Simulation summary

SiO₂(101) surface in the α-cristobalite phase with a silanol number of 4.9 OH/nm² (single silanols), etch step (*O)2SiF2 + CH2F2(g) → (*O)SiF3 + *OCH2F (CH2F2 breaking the Si-O back bond; once the site has reacted with 1 HF), 1.63 nm² cell by HSE06-D3(BJ)//r2SCAN+rVV10 with a CCSD(T) cluster correction (remark: r2SCAN+rVV10 missed its lab check on barriers) -> ΔE‡ relative to the adsorbed reactants 2.62 eV, TS energy relative to isolated reactants 2.31 eV, reverse activation energy 2.38 eV, overall forward barrier (maximum energy rise between any two states in reaction order) 2.62 eV
Si(100)-(2×1) fully terminated by H–Si–Si–OH dimers, all oriented the same way along the row, reaction O-H* + BCl3 → O-BCl2* + HCl (first ligand exchange), 1.18 nm² cell by rev-vdW-DF2//r2SCAN+rVV10 (remark: r2SCAN+rVV10 missed its lab check on barriers) -> barrier height ΔE‡ referenced to the adsorbed reactant state 0.96 eV, TS energy relative to isolated reactants -0.09 eV, Ea,rev (from adsorbed products) 0.79 eV, effective activation barrier E_eff (maximum height of any state above any preceding state, desorption included) 0.96 eV
H/Si(001)-(2×1), H-covered everywhere but the reaction site, reaction GeH4(g) → GeH3* + H* (dissociative adsorption; GeH3 goes to the Ge atom and H to the Si atom) at the two atoms of one dimer (bare Si and bare Ge), 2.36 nm² cell by ωB97M-V//r2SCAN+rVV10 with a CCSD(T) cluster correction (remark: r2SCAN+rVV10 missed its lab check on barriers) -> forward reaction barrier from the adsorbed state 0.49 eV, ETS relative to separated reactants 0.14 eV, reverse activation energy 2.49 eV